Computed values

compound  space group  theory  result
rhombohedral InGaPAs  R3m, no. 160  LDA  elastic stiffness constant C33 143.0 GPa; elastic stiffness constant C44 33.80 GPa; isotropic Poisson ratio (VRH) 0.278; Vickers hardness (empirical model) 5.799 GPa; longitudinal sound velocity v_l (polycrystalline) 4.930 km s⁻¹; v_t (polycrystal) 2.734 km s⁻¹
tetragonal RuCoNiAl3  P4mm, no. 99  r2SCAN  elastic stiffness constant C33 352.2 GPa; elastic stiffness constant C44 132.4 GPa; ħω_p (directional average) 4.116 eV; bare in-plane plasma frequency ω_p,ab 4.415 eV; free-carrier plasma energy in the c direction 3.441 eV; (ρλ)_avg over directions 16.16 10⁻¹⁶ Ω m²
hexagonal ScAuO2  P63/mmc, no. 194  PBEsol  elastic stiffness constant C33 385.9 GPa; elastic stiffness constant C44 18.62 GPa; isotropic Poisson ratio (VRH) 0.368; longitudinal sound velocity v_l (polycrystalline) 4.989 km s⁻¹; v_t (polycrystal) 2.281 km s⁻¹; elastic Debye temperature θ_D 320.8 K
trigonal GaBP2  P3m1, no. 156  PBEsol  elastic stiffness constant C33 310.4 GPa; elastic stiffness constant C44 66.44 GPa; isotropic Poisson ratio (VRH) 0.206; Vickers hardness (empirical model) 12.35 GPa; longitudinal sound velocity v_l (polycrystalline) 7.620 km s⁻¹; v_t (polycrystal) 4.638 km s⁻¹